Simulation summary

r²SCAN-D4//ωB97X-D3(BJ) gives gaseous Zr(MeCp)2Me⁻ (singlet, anion of: methylbis(methylcyclopentadienyl)zirconium) (remark: a ground state's spin is unsure) a singlet–triplet electronic energy gap (E_T − E_S) of 0.00 eV.
B2GP-PLYP-D3(BJ)//ωB97X-D3(BJ) predicts that gaseous La(iPr-fmd)2⁻ (singlet, anion of: bis(N,N'-diisopropylformamidinato)lanthanum) has a singlet–triplet electronic energy gap (E_T − E_S) of 0.43 eV.
PBE0-D3(BJ)//ωB97X-D3(BJ) gives gaseous RhCp(C2H4) (name: (cyclopentadienyl)(ethylene)rhodium) a singlet–triplet electronic energy gap (E_T − E_S) of 0.32 eV.
B2GP-PLYP-D3(BJ)//ωB97X-D3(BJ) predicts that gaseous HfH(NMe2) (name: (dimethylamido)hydridohafnium) (remark: the spin-orbit correction may lower a closed shell slightly too much) has a singlet–triplet electronic energy gap (E_T − E_S) of 0.50 eV.